PET-OMat-S (machine-learned potential) gives cesium magnesium iodide (CsMgI3) [P63/mmc] (remark: without LO-TO splitting) a highest zone-center phonon of 255 cm-1.
SCAN+rVV10 gives Ti2MoGa [P4/mmm] (on the lattice of Ti2MoAl) a density of states within about 0.2 eV of the Fermi level of 0.649 states/eV per atom and a mean Fermi velocity of 3.690 10⁵ m/s.
DFT-r2SCAN predicts that MnHgCl2 [C2/m] (+1.6% biaxial strain in the (010) plane) has a highest zone-centre vibration of the computed cell of 261.6 cm⁻¹ and a largest spin moment on one atom of 4.559 μB.
DFT-r2SCAN predicts that La2Zn3Al [Cm] has a density of states within about 0.2 eV of the Fermi level of 0.629 states/eV per atom, a Drude plasma energy (mean over directions) of 3.228 eV and a resistivity times mean free path, ρλ (mean over directions) of 18.92 10⁻¹⁶ Ω m².